Calculated properties

Compound  Symmetry  System  Functional  Result
Cu4CoNb  F-43m, #216  (001) plane strained biaxially by +3%  DFT-r2SCAN  strain energy E_s 20.91 meV per atom; average in-plane stress (σ_xx + σ_yy)/2 (tensile > 0) 8.664 GPa
ordered In0.5Ga0.5P0.5Sb0.5  R3m, #160  uniaxial [11-20] strain of +1.5%  SevenNet-l3i5+D3(BJ) (machine-learned potential)  strain energy E_s 0.955 meV per atom; σ (uniaxial, tension positive) 0.758 GPa
AlInZn3Se6  R3, #146  (0001) plane strained biaxially by +3%  MACE-MPA-0 (machine-learned potential)  strain energy E_s 12.21 meV per atom; average in-plane stress (σ_xx + σ_yy)/2 (tensile > 0) 2.380 GPa
Cs2H2Te  C2/c, #15  (010) plane strained biaxially by +2%  DFT-r2SCAN  strain energy E_s 0.907 meV per atom; average in-plane stress (σ_xx + σ_yy)/2 (tensile > 0) 0.211 GPa